Simulation summary

| Compound | System | Theory | Remark | Distance between the attacked Ta and the leaving O [Å] | Distance from the molecule-derived attacking H to the attacked Ta site [Å] | H–H separation between the attacking and transferring atoms of the molecule [Å] | O···H distance (leaving atom to transferred atom) [Å] |
|---|---|---|---|---|---|---|---|
| amorphous phase of Ta2O5 | reaction Ta-O + H2 → Ta-H + H-O of one molecule with one Ta-O bond, product state for one 1.92 Å Ta–O bond chosen for a low-energy transition state, attacked Ta bonded to 5 O, leaving O bonded to 2 Ta with a bond angle of 132° | r2SCAN+rVV10 | a learned potential made the glass; reducing the cations instead may be far more favourable; the attacked bond doesn't fully break | 2.21 | 1.75 | 2.46 | 0.98 |